compound; space group; system; functional; remark; result; expt.
C2F6S; P21/m; -; DFT-LDA; -; volume 12.3 Å³ per atom; -
Zr₅Co; #123; -; PET-OMat-S (machine-learned potential); -; lowest optical phonon at the zone centre (negative if imaginary) 50.52 cm⁻¹; -
CdZn₃S₃Te; #156; pressurized to 1 GPa; HSE06 hybrid DFT; -; calculated smallest direct gap 1.147 eV; -
FePtNi₁₀; #12; uniaxial [010] strain of -1.6%; r²SCAN+rVV10; -; "density of states within about 0.4 eV of the Fermi level 0.948 states/eV per atom; spin polarisation near the Fermi level -69.71 %; largest spin moment on one atom 3.245 μB"; -
YGe₂; #70; -; BEEF-vdW; -; density of states within about 0.4 eV of the Fermi level 0.373 states/eV per atom; -
TiSnS₄; #17; -; DFT (PBEsol); without LO-TO splitting; highest zone-center phonon 438 cm⁻¹; -
InGaAl₂N₃Sb; #6; constrained to the InGaAl₂N₃As lattice; DFT (PBEsol); -; lowest optical phonon at the zone centre (negative if imaginary) 20.05 cm⁻¹; -
TaRuCo; #194; -; HSE06 hybrid DFT; -; calculated band gap 0.00 eV; -
BeAl2Se4; I-4; -; r²SCAN+rVV10; -; formation energy -0.99 eV per atom; -
Sn₂SiC; #156; -; DFT-LDA; -; density of states within about 0.4 eV of the Fermi level 0.206 states/eV per atom; -
Ba₂Cu₃Ga; #25; -; DFT-LDA; -; density of states within about 0.2 eV of the Fermi level 0.654 states/eV per atom; -
Ta₄WRe; #123; -; vdW-DF3-opt1; -; lowest optical phonon at the zone centre (negative if imaginary) 73.79 cm⁻¹; -
TlGaPBi; #9; -; MACE-MPA-0 (machine-learned potential); -; bulk modulus 43 GPa; -
Mn2N; P63/mmc; +3.6% biaxial strain in the (0001) plane; r2SCAN meta-GGA; -; strain normal to the (0001) plane -1.854 %; -
Pt₃Ag₂Cu; #164; -; OFR2; doubtful: it includes the strain energy of another functional's geometry; formation energy -0.10 eV per atom; -
MgYCu₃Ag; #160; -; WC; -; density of states within about 0.2 eV of the Fermi level 0.464 states/eV per atom; -
PdCo₈; #139; -; r²SCAN+rVV10; -; "density of states within about 0.2 eV of the Fermi level 0.726 states/eV per atom; spin polarisation near the Fermi level -64.50 %; largest spin moment on one atom 1.968 μB"; -
In₂PdNi; #123; +6.75% shear, axes [001] and [100]; HSE06 hybrid DFT; -; calculated band gap 0.00 eV; -
strontium aluminate (SrAl₂O₄); #62; -; HSE06+BSE; -; refractive index at 589 nm with excitons 1.844; SrAl2O4 (P21): refractive index = 1.663 (at 589 nm, greatest principal value)
ordered CdSe₀.₆Te₀.₄; #160; uniaxially strained by +1.5% along [0001], zero transverse strain; HSE06 hybrid DFT; without LO-TO splitting; highest zone-center phonon 190 cm⁻¹; -
TaTiNbAu; #99; -; RPA@r²SCAN; -; formation energy -0.13 eV per atom; -
ScNiC₂; #38; -; r2SCAN meta-GGA; -; "density of states within about 0.2 eV of the Fermi level 0.309 states/eV per atom; mean Fermi velocity 3.320 10⁵ m/s; shear modulus (Hill average) 104.2 GPa; Young's modulus (Hill average) 262.8 GPa; Poisson's ratio (Hill average) 0.261; longitudinal speed of sound in a polycrystal 8.040 km/s"; -
cubic perovskite BaMoO₃; -; uniaxial [001] strain of -1%; LAK; -; volume 13.6 Å³ per atom; -
lithium indium telluride (LiInTe₂); #156; -; PBEsol+D3(BJ); -; calculated band gap 0.44 eV; LiInTe2 (tetragonal, I-42d): band gap = 1.5 eV (direct)